RPBE//rev-vdW-DF2 predicts that the reaction SiHF3* → SiHF2* + F* on Rh(111) (remark: it probably has a faster way to split; DFT didn't follow the whole path; the reactant is unbound in this method, so this means little) has a transition-state energy relative to the adsorbed reactant of 1.21 eV.

RPBE//rev-vdW-DF2 gives the reaction BH2OC(CH3)(CHC(CH3)(O))* → acac* + BH2* on Ru(0001) (acac: acetylacetonate) a transition-state energy relative to the adsorbed reactant of 1.01 eV and a transition-state energy relative to the gas-phase reactant of 0.46 eV.

rev-vdW-DF2 gives the decomposition SiF<sub>3</sub>* → SiF<sub>2</sub>* + F* over MnP-structured RhSi (011), Si termination, axes b < a < c (remark: this method missed its lab check) a transition-state energy relative to the adsorbed reactant of 0.11 eV.

RPBE//rev-vdW-DF2 gives the reaction CH<sub>2</sub>NH<sub>2</sub>* → CHNH<sub>2</sub>* + H* on Ru/Si-terminated CsCl-type RuSi(110) a transition-state energy relative to the adsorbed reactant of 0.89 eV.

RPBE//rev-vdW-DF2 predicts that loss of one F atom from adsorbed PF<sub>3</sub> to the surface, forming PF<sub>2</sub>* and F*, on Si-terminated Mo<sub>3</sub>Si(110) has a transition-state energy relative to the adsorbed reactant of 0.91 eV and a transition-state energy relative to the gas-phase reactant of 0.04 eV.

optB88-vdW//rev-vdW-DF2 gives the bond scission of adsorbed SiI<sub>3</sub>N(CH<sub>3</sub>)<sub>2</sub> that gives N(CH<sub>3</sub>)<sub>2</sub>* and SiI<sub>3</sub>* on the Si-terminated (10-12) surface of TaSi<sub>2</sub> (remark: the same calculation in rev-vdW-DF2 missed its lab check; only an estimate, as no saddle converged; further bonds break past the saddle) a transition-state energy relative to the adsorbed reactant of 0.11 eV and a transition-state energy relative to the gas-phase reactant of -0.90 eV.

optB88-vdW//rev-vdW-DF2 predicts that the reaction AlH3(N(CH3)3)* → AlH3* + N(CH3)3* on Al/Ni-terminated NiAl(110) precovered with 12.8 Al per nm² (in-plane cell area 0.94 nm²) (remark: the same calculation in rev-vdW-DF2 missed its lab check on clean surfaces' barriers; only an estimate, as no saddle converged) has a transition-state energy relative to the adsorbed reactant of 0.58 eV and a transition-state energy relative to the gas-phase reactant of -0.52 eV.

r2SCAN+rVV10//rev-vdW-DF2 gives the reaction Ir(cyclo[CH2CHCHCHCHCH])(EtCp)* → Ir(EtCp)* + cyclo[CH2CHCHCHCHCH]* on Ir(211) (remark: the same calculation in rev-vdW-DF2 missed its lab check; close to its periodic image, so may depend on the cell's size; an earlier saddle may be higher) a transition-state energy relative to the adsorbed reactant of 0.09 eV.

RPBE//rev-vdW-DF2 predicts that loss of one Cl atom from adsorbed Ta(CH<sub>3</sub>)Cl<sub>2</sub> to the surface, forming Ta(CH<sub>3</sub>)Cl* and Cl*, on Al-terminated Al<sub>3</sub>Ta(110) has a transition-state energy relative to the adsorbed reactant of 0.40 eV.

RPBE//rev-vdW-DF2 gives the reaction Al(CH3CH(CH2)CH3)2(iPr-amd)* → Al(CH3CH(CH2)CH3)(iPr-amd)* + CH3CH(CH2)CH3* on Al-terminated θ-CuAl2(001) (iPr-amd: N,N'-diisopropylacetamidinate) (remark: the reactant is unbound in this method, so this means little) a transition-state energy relative to the adsorbed reactant of 1.16 eV.

RPBE//rev-vdW-DF2 predicts that the reaction Ta((CH3)3CN)(N(CH3)2)(NH3)* → Ta((CH3)3CN)(N(CH3)2)* + NH3* on N-terminated ε-TaN(10-11) has a transition-state energy relative to the adsorbed reactant of 0.53 eV.

rev-vdW-DF2 gives decomposition of adsorbed MoO(CH<sub>2</sub>CHCHCH<sub>2</sub>) to adsorbed MoO and adsorbed CH<sub>2</sub>CHCHCH<sub>2</sub> on the Mo(110) surface (remark: this method missed its lab check; close to its periodic image, so may depend on the cell's size) a transition-state energy relative to the adsorbed reactant of 1.00 eV.

r2SCAN+rVV10//rev-vdW-DF2 gives chlorine transfer from adsorbed SiHCl to the Si-terminated (10-11) surface of hexagonal MoSi<sub>2</sub> to form adsorbed SiH (remark: the same calculation in rev-vdW-DF2 missed its lab check; the saddle has no imaginary mode on a rigid slab; the surface itself rearranges) a transition-state energy relative to the adsorbed reactant of 0.14 eV.

rev-vdW-DF2 predicts that the formation of surface-bound Al(Me-amd) and CH<sub>3</sub> species from adsorbed Al(Me-amd)(CH<sub>3</sub>) on the Al/Sc-terminated (111) facet of Al<sub>3</sub>Sc (Me-amd: N,N'-dimethylacetamidinate) (remark: this method missed its lab check) has a transition-state energy relative to the adsorbed reactant of 1.07 eV.

rev-vdW-DF2 gives the bond scission of adsorbed CHCN that gives CH* and CN* on the Si-terminated (111) surface of CoSi<sub>2</sub> (remark: this method missed its lab check) a transition-state energy relative to the adsorbed reactant of 1.36 eV.

RPBE//rev-vdW-DF2 predicts that CuO(acac)* → Cu(acac)* + O* on the Cu(111) surface (acac: acetylacetonate) (remark: the saddle has no imaginary mode on a rigid slab) has a transition-state energy relative to the adsorbed reactant of 0.12 eV.